Relaxed structures from a DFT study of Si substituting for Mo at the coincidence interface of tetragonal MoSi2(110) with O-terminated α-quartz SiO2(0001)

They can include metastable forms and reference structures, such as a clean host or a free molecule. Learned potentials proposed many of the starting structures, and made any amorphous part.

A periodic cell (Mo46O84Si130), relaxed in r2SCAN with the first 48 atoms held:
260
Lattice="13.5521 0 0 6.7438 11.755 0 -0.2335 0.089 22.9267" pbc="T T T"
Si 16.516 5.208 0.252
Si 14.206 8.975 0.281
Si 16.353 10.419 0.336
Si 7.395 2.476 0.444
Si 11.933 5.32 0.374
Si 7.378 5.059 0.493
Si 9.69 6.48 0.521
Si 7.354 10.395 0.459
Si 11.919 10.469 0.474
Mo 9.691 11.632 0.635
Si 2.939 2.711 0.666
Mo 9.672 3.852 0.741
Mo 14.16 3.919 0.703
Mo 7.372 7.801 0.739
Mo 16.52 7.82 0.676
Mo 18.681 11.581 0.721
Si 5.207 1.284 0.845
Mo 5.17 3.839 0.82
Si 14.221 6.475 0.783
Mo 11.906 7.844 0.814
Mo 14.148 11.671 0.774
Si 9.551 1.259 0.918
Si 5.196 6.381 0.853
Si 9.777 9.135 0.862
Si 18.684 9.075 0.961
Si 13.561 1.619 1.105
Si 11.735 5.017 20.385
Si 16.52 6.663 20.63
Si 7.005 3.799 20.745
Si 12.997 10.16 20.708
Si 10.858 0.272 20.845
Si 2.146 1.629 20.866
O 11.549 3.495 20.899
Si 7.978 8.313 20.953
O 2.802 5.294 21.49
O 13.618 8.91 21.526
O 2.365 0.235 21.636
O 16.378 7.924 21.607
O 7.434 2.557 21.688
O 6.739 5.064 21.739
O 11.591 6.006 21.662
O 17.234 10.795 21.851
O 12.468 11.173 21.883
O 11.331 1.356 22
O 8.478 7.139 22.009
O 7.2 9.367 21.969
O 1.94 2.75 22.056
Si 11.523 3.014 22.494
Si 4.032 0.566 2.943
Mo 1.802 1.887 2.883
Si 8.578 3.207 2.911
Si 13.052 3.309 2.929
Si 6.305 4.484 2.927
Si 10.809 4.504 2.856
Si 15.313 4.532 2.897
Mo 8.559 5.828 2.936
Si 10.823 7.132 2.94
Si 15.356 7.149 2.919
Si 8.517 8.412 2.933
Si 13.063 8.456 2.913
Si 8.554 11.039 2.889
Si 13.072 11.024 2.903
Si 17.551 11.036 2.887
Si 8.536 0.555 3.007
Mo 6.291 1.895 3.009
Mo 10.838 1.874 2.986
Si 4.05 3.231 2.965
Mo 4.039 5.832 3.01
Mo 13.076 5.843 2.96
Si 6.313 7.117 2.975
Si 17.535 8.422 3.019
Mo 6.298 9.731 3.012
Mo 10.79 9.747 3.017
Mo 15.329 9.732 3.004
Si 13.074 0.475 3.067
Si 0.674 1.262 5.213
Si 5.192 1.251 5.188
Si 9.72 1.262 5.206
Si 2.897 2.551 5.192
Si 7.439 2.555 5.224
Si 11.945 2.561 5.22
Mo 14.208 3.85 5.194
Mo 5.169 3.863 5.227
Mo 9.698 3.86 5.208
Si 2.904 5.175 5.231
Si 7.446 5.167 5.191
Si 11.948 5.171 5.212
Si 5.151 6.465 5.208
Si 9.667 6.453 5.176
Si 14.184 6.471 5.184
Mo 7.424 7.767 5.226
Mo 11.939 7.772 5.216
Mo 16.449 7.774 5.246
Si 5.167 9.083 5.225
Si 9.683 9.085 5.199
Si 14.204 9.098 5.192
Si 7.418 10.371 5.232
Si 11.932 10.386 5.223
Si 16.434 10.384 5.208
Mo 9.653 11.715 5.204
Mo 14.183 11.702 5.231
Mo 18.704 11.696 5.24
Si 4.039 0.581 7.426
Si 10.818 7.113 7.443
Si 8.573 0.613 7.467
Si 13.059 0.598 7.484
Mo 1.778 1.907 7.458
Mo 6.311 1.904 7.466
Mo 10.819 1.922 7.471
Si 4.055 3.226 7.465
Si 8.588 3.215 7.507
Si 13.07 3.205 7.532
Si 6.294 4.508 7.485
Si 10.822 4.489 7.534
Si 15.328 4.508 7.523
Mo 4.03 5.835 7.479
Mo 8.558 5.798 7.474
Mo 13.085 5.807 7.477
Si 6.304 7.118 7.491
Si 15.328 7.153 7.476
Si 8.551 8.409 7.477
Si 13.066 8.433 7.474
Si 17.576 8.447 7.502
Mo 6.296 9.714 7.452
Mo 10.799 9.728 7.452
Mo 15.318 9.764 7.481
Si 8.53 11.033 7.476
Si 13.055 11.053 7.496
Si 17.592 11.059 7.506
Si 5.127 1.264 9.642
Si 2.937 2.455 9.648
Mo 5.146 3.865 9.624
Mo 9.598 11.669 9.644
Si 14.156 1.27 9.687
Si 7.374 2.573 9.742
Si 7.469 5.128 9.728
Si 9.725 6.442 9.681
Si 14.211 6.493 9.718
Mo 7.47 7.727 9.697
Mo 11.964 7.754 9.66
Mo 16.445 7.866 9.704
Si 9.724 9.04 9.733
Si 5.222 9.138 9.748
Si 7.37 10.331 9.726
Si 16.396 10.468 9.727
Mo 14.12 11.745 9.693
Mo 18.728 11.738 9.652
Si 9.801 1.276 9.75
Mo 14.317 3.831 9.794
Mo 9.733 3.864 9.789
Si 12.056 5.077 9.756
Si 2.965 5.277 9.763
Si 5.135 6.481 9.75
Si 14.185 9.146 9.753
Si 11.848 10.371 9.753
Mo 11.961 2.493 10.786
Si 6.749 0.552 11.923
O 10.005 3.723 11.932
Si 15.612 3.944 11.873
Si 7.603 6.788 11.922
Si 16.648 8.707 11.946
Si 8.925 11.353 11.896
Si 12.305 7.588 11.989
O 3.521 3.253 12.325
O 5.402 1.305 12.499
O 12.489 1.976 12.589
O 8.697 5.902 12.748
O 7.575 11.783 12.71
O 13.599 6.985 12.774
O 18.074 8.813 12.771
O 15.65 9.652 12.832
O 9.612 10.219 12.82
O 6.261 6.729 12.881
O 15.294 4.918 13.136
Si 9.402 4.487 13.216
O 11.336 8.133 13.171
O 7.629 0.244 13.254
Si 4.503 2.393 13.318
Si 13.382 1.016 13.54
Si 5.498 7.908 13.699
Si 14.362 6.041 13.848
Si 10.46 9.318 13.838
Si 15.214 10.772 13.915
O 8.234 3.641 14.026
O 5.555 3.365 14.06
O 10.606 4.867 14.249
O 3.506 1.597 14.315
O 6.676 8.836 14.325
O 12.387 0.125 14.458
O 14.393 1.867 14.498
O 11.514 10.311 14.552
O 16.512 11.393 14.613
O 13.232 5.304 14.72
O 15.385 6.969 14.697
O 4.539 7.227 14.8
O 9.374 8.602 14.781
O 14.191 10.068 14.945
Si 6.906 3.528 14.964
Si 2.24 1.812 15.319
Si 11.752 5.108 15.358
Si 7.884 8.688 15.404
Si 17.857 11.728 15.439
Si 16.714 7.061 15.631
Si 12.73 10.228 15.622
O 6.702 4.875 15.831
O 6.99 2.251 15.97
O 2.409 3.233 16.041
O 10.86 1.354 16.235
O 11.401 6.454 16.195
O 7.659 7.322 16.193
O 11.865 3.82 16.327
O 2.282 0.588 16.371
O 7.844 9.969 16.363
O 3.324 5.692 16.451
O 12.487 8.91 16.493
O 18.124 10.503 16.466
O 12.679 11.595 16.464
O 16.54 8.353 16.587
Si 7.263 5.944 16.901
Si 6.562 1.179 17.111
Si 2.674 4.386 17.132
Si 11.302 2.578 17.19
Si 11.954 7.575 17.22
Si 8.484 11.12 17.282
Si 17.343 9.472 17.449
O 8.616 5.339 17.54
O 14.8 4.807 17.762
O 7.92 0.756 17.899
O 10 3.099 18.002
O 6.106 6.291 17.976
O 13.241 6.993 17.994
O 5.404 1.775 18.077
O 12.472 2.042 18.178
O 3.728 3.845 18.216
O 10.724 8.046 18.171
O 9.708 10.524 18.165
O 7.268 11.642 18.192
O 4.91 8.711 18.347
O 16.25 10.329 18.294
Si 9.355 4.437 18.65
Si 14.173 5.921 18.758
Si 5.56 7.386 19.043
Si 15.338 11.497 18.964
Si 13.247 0.942 19.075
Si 4.545 2.744 19.059
Si 10.351 9.338 19.076
O 10.569 5.305 19.294
O 15.389 6.7 19.463
O 8.229 4.05 19.73
O 13.218 5.135 19.782
O 11.72 9.815 19.779
O 14.137 10.841 19.803
O 9.574 0.616 19.936
O 3.449 1.928 19.937
O 4.437 6.672 19.934
O 6.866 7.813 19.913
O 18.9 11.819 19.91
O 0.764 1.69 20.024
O 5.612 3.502 19.993
O 9.247 8.916 20.187

A periodic cell (Mo46O84Si130), relaxed in r2SCAN with the first 48 atoms held:
260
Lattice="13.5521 0 0 6.7438 11.755 0 -0.2335 0.089 22.9267" pbc="T T T"
Si 16.516 5.208 0.252
Si 14.206 8.975 0.281
Si 16.353 10.419 0.336
Si 7.395 2.476 0.444
Si 11.933 5.32 0.374
Si 7.378 5.059 0.493
Si 9.69 6.48 0.521
Si 7.354 10.395 0.459
Si 11.919 10.469 0.474
Mo 9.691 11.632 0.635
Si 2.939 2.711 0.666
Mo 9.672 3.852 0.741
Mo 14.16 3.919 0.703
Mo 7.372 7.801 0.739
Mo 16.52 7.82 0.676
Mo 18.681 11.581 0.721
Si 5.207 1.284 0.845
Mo 5.17 3.839 0.82
Si 14.221 6.475 0.783
Mo 11.906 7.844 0.814
Mo 14.148 11.671 0.774
Si 9.551 1.259 0.918
Si 5.196 6.381 0.853
Si 9.777 9.135 0.862
Si 18.684 9.075 0.961
Si 13.561 1.619 1.105
Si 11.735 5.017 20.385
Si 16.52 6.663 20.63
Si 7.005 3.799 20.745
Si 12.997 10.16 20.708
Si 10.858 0.272 20.845
Si 2.146 1.629 20.866
O 11.549 3.495 20.899
Si 7.978 8.313 20.953
O 2.802 5.294 21.49
O 13.618 8.91 21.526
O 2.365 0.235 21.636
O 16.378 7.924 21.607
O 7.434 2.557 21.688
O 6.739 5.064 21.739
O 11.591 6.006 21.662
O 17.234 10.795 21.851
O 12.468 11.173 21.883
O 11.331 1.356 22
O 8.478 7.139 22.009
O 7.2 9.367 21.969
O 1.94 2.75 22.056
Si 11.523 3.014 22.494
Si 4.029 0.563 2.938
Mo 1.802 1.885 2.882
Si 8.578 3.207 2.908
Si 13.052 3.309 2.925
Si 6.304 4.484 2.924
Si 10.808 4.504 2.854
Si 15.311 4.531 2.897
Mo 8.556 5.831 2.936
Si 10.822 7.131 2.938
Si 15.356 7.148 2.922
Si 8.515 8.412 2.932
Si 13.063 8.453 2.912
Si 8.551 11.036 2.887
Si 13.071 11.019 2.898
Si 17.55 11.034 2.886
Si 8.535 0.552 3.003
Mo 6.29 1.895 3.006
Mo 10.835 1.873 2.983
Si 4.049 3.231 2.961
Mo 4.037 5.831 3.013
Mo 13.077 5.842 2.962
Si 6.311 7.118 2.976
Si 17.537 8.421 3.02
Mo 6.297 9.726 3.015
Mo 10.788 9.745 3.016
Mo 15.329 9.729 3.006
Si 13.072 0.471 3.065
Si 5.189 1.247 5.174
Si 0.671 1.257 5.208
Si 9.717 1.26 5.202
Si 2.897 2.549 5.174
Si 7.436 2.555 5.213
Si 11.944 2.56 5.205
Mo 14.203 3.846 5.201
Mo 5.167 3.863 5.223
Mo 9.691 3.866 5.202
Si 7.443 5.168 5.186
Si 11.942 5.166 5.213
Si 16.451 5.173 5.233
Si 5.145 6.465 5.214
Si 9.664 6.452 5.173
Si 14.179 6.465 5.182
Mo 7.421 7.769 5.239
Mo 11.936 7.769 5.216
Si 5.166 9.087 5.243
Si 9.681 9.084 5.195
Si 14.205 9.092 5.191
Si 7.409 10.368 5.239
Si 11.932 10.382 5.215
Si 16.434 10.377 5.206
Mo 9.651 11.71 5.2
Mo 14.179 11.698 5.225
Mo 18.706 11.688 5.237
Mo 16.451 7.77 5.252
Si 4.05 0.577 7.407
Si 8.564 0.604 7.445
Mo 1.791 1.896 7.44
Mo 10.788 1.917 7.423
Si 10.817 7.111 7.434
Mo 10.799 9.728 7.449
Si 13.039 0.625 7.471
Mo 6.303 1.902 7.453
Si 4.053 3.219 7.457
Si 8.576 3.218 7.492
Si 13.061 3.191 7.544
Si 6.285 4.511 7.47
Si 15.318 4.49 7.536
Mo 4.016 5.824 7.487
Mo 8.559 5.795 7.481
Mo 13.071 5.804 7.491
Si 6.288 7.13 7.494
Si 15.323 7.136 7.455
Si 8.554 8.413 7.478
Si 13.066 8.431 7.469
Mo 6.282 9.716 7.504
Mo 15.314 9.75 7.479
Si 8.527 11.022 7.469
Si 13.055 11.049 7.486
Si 17.583 11.052 7.504
Si 10.803 4.469 7.552
Si 17.607 8.467 7.551
Si 0.722 1.161 9.584
Si 5.128 1.265 9.64
Si 2.934 2.462 9.649
Mo 5.161 3.861 9.616
Mo 9.631 11.652 9.632
Si 9.763 1.28 9.652
Si 7.341 2.542 9.693
Si 7.433 5.136 9.699
Si 12.04 5.124 9.75
Si 5.137 6.501 9.724
Si 9.723 6.5 9.661
Si 14.198 6.467 9.719
Mo 7.464 7.724 9.722
Mo 11.966 7.763 9.657
Mo 16.442 7.851 9.701
Si 9.746 9.055 9.726
Si 11.878 10.366 9.737
Mo 14.137 11.741 9.684
Mo 18.71 11.689 9.669
Mo 14.276 3.785 9.787
Si 2.957 5.25 9.826
Si 14.198 9.149 9.755
Si 7.397 10.314 9.778
Si 16.402 10.484 9.766
Mo 9.622 3.92 9.931
Mo 18.682 9.173 10.188
Si 12.62 2.164 10.944
Si 2.177 4.021 11.816
Si 6.788 0.545 11.927
O 9.724 3.849 11.9
Si 7.581 6.797 11.941
Si 16.666 8.757 11.925
Si 9.035 11.301 11.91
Si 12.341 7.566 11.979
O 3.54 3.199 12.343
O 5.466 1.309 12.538
O 12.789 1.941 12.585
O 18.246 8.849 12.558
O 13.66 6.965 12.724
O 9.724 10.097 12.739
O 7.747 11.705 12.832
O 8.69 6.04 12.866
O 6.238 6.691 12.898
O 15.754 9.629 12.938
O 15.346 4.916 13.132
O 7.682 0.222 13.246
O 11.396 8.034 13.218
Si 4.53 2.377 13.341
Si 9.318 4.585 13.28
Si 13.53 0.941 13.618
Si 5.522 7.932 13.649
Si 14.38 6.016 13.823
Si 10.518 9.243 13.836
Si 15.258 10.782 13.959
O 5.535 3.39 14.097
O 8.196 3.711 14.087
O 10.607 4.854 14.23
O 6.706 8.822 14.309
O 12.423 0.104 14.45
O 3.566 1.556 14.353
O 11.555 10.265 14.537
O 0.903 1.792 14.64
O 13.22 5.271 14.65
O 15.327 6.955 14.744
O 4.431 7.374 14.684
O 16.542 11.433 14.651
O 9.401 8.581 14.783
Si 6.864 3.589 15.012
O 14.227 10.085 14.983
Si 11.761 5.125 15.334
Si 2.337 1.817 15.389
Si 7.913 8.724 15.401
Si 17.903 11.745 15.454
Si 16.684 7.11 15.616
Si 12.752 10.246 15.631
O 6.669 4.966 15.832
O 6.978 2.327 16.029
O 2.509 3.285 16.013
O 11.435 6.497 16.14
O 10.926 1.387 16.221
O 11.87 3.868 16.342
O 7.661 7.409 16.272
O 7.897 10.074 16.266
O 3.389 5.75 16.436
O 12.679 11.644 16.419
O 2.405 0.657 16.508
O 12.506 8.956 16.543
O 18.152 10.52 16.486
O 16.529 8.392 16.586
Si 7.266 5.995 16.923
Si 6.551 1.206 17.122
Si 2.732 4.438 17.115
Si 11.325 2.609 17.194
Si 11.973 7.588 17.21
Si 8.515 11.149 17.295
O 8.617 5.351 17.53
Si 17.344 9.495 17.456
O 14.842 4.835 17.729
O 7.908 0.767 17.903
O 10.003 3.108 17.989
O 6.105 6.304 17.998
O 13.256 6.986 17.971
O 5.385 1.77 18.092
O 12.486 2.07 18.189
O 3.761 3.889 18.218
O 10.736 8.023 18.168
O 9.694 10.484 18.181
O 7.261 11.645 18.172
O 16.252 10.357 18.292
O 4.898 8.72 18.356
Si 9.351 4.442 18.644
Si 14.182 5.917 18.743
Si 15.332 11.514 18.971
Si 13.248 0.945 19.07
Si 4.54 2.759 19.064
Si 5.553 7.401 19.056
Si 10.359 9.31 19.082
O 10.561 5.305 19.298
O 15.388 6.698 19.464
O 8.217 4.048 19.713
O 13.212 5.127 19.753
O 11.726 9.803 19.775
O 14.133 10.845 19.801
O 9.569 0.627 19.945
O 3.433 1.947 19.925
O 4.438 6.676 19.941
O 6.862 7.833 19.912
O 18.891 11.823 19.894
O 0.763 1.68 20.027
O 5.608 3.501 20.004
O 9.262 8.889 20.196

A periodic cell (Mo46O84Si130), relaxed in r2SCAN with the first 48 atoms held:
260
Lattice="13.5521 0 0 6.7438 11.755 0 -0.2335 0.089 22.9267" pbc="T T T"
Si 16.516 5.208 0.252
Si 14.206 8.975 0.281
Si 16.353 10.419 0.336
Si 7.395 2.476 0.444
Si 11.933 5.32 0.374
Si 7.378 5.059 0.493
Si 9.69 6.48 0.521
Si 7.354 10.395 0.459
Si 11.919 10.469 0.474
Mo 9.691 11.632 0.635
Si 2.939 2.711 0.666
Mo 9.672 3.852 0.741
Mo 14.16 3.919 0.703
Mo 7.372 7.801 0.739
Mo 16.52 7.82 0.676
Mo 18.681 11.581 0.721
Si 5.207 1.284 0.845
Mo 5.17 3.839 0.82
Si 14.221 6.475 0.783
Mo 11.906 7.844 0.814
Mo 14.148 11.671 0.774
Si 9.551 1.259 0.918
Si 5.196 6.381 0.853
Si 9.777 9.135 0.862
Si 18.684 9.075 0.961
Si 13.561 1.619 1.105
Si 11.735 5.017 20.385
Si 16.52 6.663 20.63
Si 7.005 3.799 20.745
Si 12.997 10.16 20.708
Si 10.858 0.272 20.845
Si 2.146 1.629 20.866
O 11.549 3.495 20.899
Si 7.978 8.313 20.953
O 2.802 5.294 21.49
O 13.618 8.91 21.526
O 2.365 0.235 21.636
O 16.378 7.924 21.607
O 7.434 2.557 21.688
O 6.739 5.064 21.739
O 11.591 6.006 21.662
O 17.234 10.795 21.851
O 12.468 11.173 21.883
O 11.331 1.356 22
O 8.478 7.139 22.009
O 7.2 9.367 21.969
O 1.94 2.75 22.056
Si 11.523 3.014 22.494
Si 4.032 0.562 2.94
Mo 1.799 1.883 2.89
Si 8.581 3.202 2.91
Si 13.049 3.306 2.928
Si 6.306 4.48 2.924
Si 10.808 4.498 2.855
Si 15.308 4.53 2.892
Mo 8.56 5.823 2.946
Si 10.823 7.132 2.937
Si 15.355 7.148 2.917
Si 8.515 8.409 2.93
Si 13.064 8.456 2.913
Si 8.553 11.037 2.884
Si 13.074 11.021 2.9
Si 17.548 11.033 2.882
Si 8.536 0.552 3.012
Mo 6.292 1.89 3.012
Mo 10.836 1.867 3.002
Si 4.05 3.228 2.961
Mo 4.036 5.832 3.012
Mo 13.075 5.841 2.965
Si 6.315 7.115 2.974
Si 17.534 8.419 3.016
Mo 6.296 9.731 3.013
Mo 10.79 9.746 3.02
Mo 15.331 9.73 3.022
Si 13.061 0.471 3.068
Si 5.192 1.246 5.186
Si 9.726 1.25 5.216
Si 0.679 1.267 5.198
Si 7.437 2.55 5.222
Si 2.897 2.55 5.181
Si 11.942 2.551 5.231
Mo 9.704 3.842 5.232
Mo 14.2 3.846 5.202
Mo 5.169 3.853 5.222
Si 2.901 5.168 5.223
Si 7.449 5.159 5.188
Si 11.945 5.171 5.208
Si 9.665 6.448 5.175
Si 5.153 6.453 5.201
Si 14.179 6.469 5.177
Mo 7.42 7.767 5.232
Mo 11.936 7.773 5.22
Si 5.162 9.077 5.215
Si 9.687 9.082 5.194
Si 14.204 9.098 5.203
Si 7.425 10.367 5.218
Si 11.932 10.386 5.222
Si 16.436 10.374 5.227
Mo 9.654 11.717 5.206
Mo 14.187 11.701 5.25
Mo 16.452 7.775 5.262
Mo 18.699 11.685 5.279
Si 4.031 0.581 7.427
Si 13.118 0.599 7.423
Si 10.814 7.114 7.439
Mo 6.316 9.685 7.441
Si 8.573 0.608 7.473
Mo 1.762 1.905 7.469
Mo 6.303 1.899 7.472
Si 4.05 3.215 7.45
Si 8.573 3.22 7.505
Si 13.065 3.23 7.535
Si 6.287 4.505 7.474
Si 10.821 4.504 7.525
Si 15.324 4.516 7.523
Mo 4.028 5.806 7.46
Mo 8.556 5.795 7.468
Mo 13.074 5.816 7.476
Si 6.309 7.09 7.488
Si 15.309 7.133 7.466
Si 8.563 8.398 7.474
Si 13.059 8.438 7.466
Si 17.59 8.364 7.507
Mo 10.796 9.735 7.465
Mo 15.31 9.775 7.513
Si 8.525 11.021 7.466
Si 13.047 11.054 7.501
Mo 10.839 1.899 7.569
Si 17.589 11.035 7.564
Si 11.942 0.366 9.649
Si 5.096 1.285 9.644
Si 2.929 2.506 9.644
Mo 5.134 3.869 9.609
Mo 9.534 11.69 9.649
Si 14.209 1.362 9.717
Si 7.423 5.13 9.711
Si 9.693 6.463 9.674
Si 14.207 6.487 9.724
Si 5.145 6.584 9.713
Mo 7.469 7.696 9.703
Mo 11.948 7.772 9.663
Mo 16.424 7.796 9.679
Si 9.724 9.033 9.735
Si 14.14 9.099 9.734
Mo 18.544 9.663 9.686
Mo 14.105 11.78 9.716
Si 9.61 1.417 9.759
Si 7.334 2.622 9.753
Mo 9.706 3.909 9.756
Mo 14.294 3.865 9.787
Si 12.041 5.118 9.751
Si 2.968 5.267 9.768
Si 7.464 10.22 9.763
Si 11.815 10.407 9.76
Si 16.162 10.426 9.921
Mo 11.877 2.577 10.791
Si 6.717 0.555 11.941
O 10.041 3.707 11.923
Si 15.614 3.989 11.863
Si 7.614 6.745 11.922
Si 16.717 8.76 11.893
Si 8.877 11.386 11.91
Si 12.275 7.6 11.988
O 3.492 3.255 12.342
O 5.377 1.3 12.526
O 12.452 2.01 12.59
O 18.206 8.885 12.613
O 0.775 0.057 12.699
O 8.706 5.86 12.743
O 13.562 7.005 12.788
O 9.574 10.262 12.838
O 6.293 6.742 12.907
O 15.728 9.623 12.874
O 15.287 4.957 13.129
O 7.611 0.196 13.246
Si 9.409 4.448 13.214
O 11.291 8.155 13.151
Si 4.477 2.398 13.331
Si 13.339 1.051 13.54
Si 5.515 7.96 13.648
Si 10.439 9.348 13.834
Si 14.332 6.053 13.851
Si 15.218 10.748 13.923
O 8.224 3.602 14
O 5.54 3.367 14.065
O 3.484 1.596 14.325
O 10.587 4.832 14.269
O 6.672 8.872 14.327
O 12.357 0.15 14.463
O 14.368 1.882 14.5
O 11.517 10.327 14.531
O 16.484 11.414 14.639
O 13.208 5.284 14.702
O 15.324 6.979 14.732
O 4.452 7.33 14.682
O 9.367 8.629 14.79
O 14.188 10.035 14.937
Si 6.902 3.516 14.955
Si 2.214 1.821 15.323
Si 11.742 5.091 15.366
Si 7.875 8.702 15.408
Si 17.838 11.736 15.453
Si 16.693 7.082 15.6
Si 12.726 10.221 15.609
O 6.72 4.868 15.82
O 6.985 2.242 15.962
O 2.396 3.244 16.037
O 11.395 6.44 16.198
O 7.648 7.32 16.168
O 10.842 1.352 16.265
O 11.871 3.811 16.34
O 2.253 0.597 16.375
O 3.367 5.693 16.383
O 7.83 9.967 16.386
O 12.457 8.904 16.472
O 18.116 10.498 16.462
O 12.689 11.584 16.457
O 16.542 8.343 16.599
Si 7.266 5.945 16.892
Si 6.559 1.173 17.109
Si 2.695 4.412 17.104
Si 11.298 2.577 17.208
Si 11.941 7.573 17.216
Si 8.478 11.123 17.291
O 8.62 5.352 17.54
Si 17.343 9.469 17.453
O 14.829 4.857 17.735
O 7.917 0.757 17.899
O 9.997 3.108 18.013
O 6.107 6.295 17.964
O 13.236 7.009 17.992
O 5.397 1.772 18.069
O 12.47 2.04 18.191
O 3.744 3.862 18.191
O 10.714 8.046 18.168
O 9.714 10.53 18.162
O 7.269 11.637 18.212
O 4.915 8.714 18.348
O 16.249 10.328 18.294
Si 9.353 4.448 18.654
Si 14.172 5.937 18.751
Si 4.542 2.751 19.047
Si 5.562 7.384 19.04
Si 15.338 11.498 18.965
Si 13.246 0.94 19.087
Si 10.349 9.341 19.074
O 10.564 5.314 19.3
O 15.38 6.712 19.474
O 8.224 4.058 19.729
O 13.212 5.131 19.759
O 11.721 9.813 19.776
O 14.136 10.842 19.803
O 9.576 0.617 19.934
O 3.438 1.944 19.923
O 4.433 6.669 19.923
O 6.866 7.807 19.913
O 18.899 11.811 19.914
O 0.758 1.693 20.035
O 5.614 3.5 19.986
O 9.243 8.921 20.184
